First-principles data

1. H–Si(100)(2×1) with one Si–H bond per dimer atom, surface Si atom (bonded to 3 Si, and to Si of the adsorbate; level with the adsorbate-free surface's top heavy atom) beside the adsorbed product of the step Si-H* + Si(OEt)4 → Si-Si(OEt)3* + EtOH, coverage 0.85 per nm²: r²SCAN+rVV10 (remark: the product may have lower forms) shortest Si–Si bond length 2.36 Å, largest bond length d(Si–Si) 2.42 Å, Si–Si bond length to the adsorbate 2.35 Å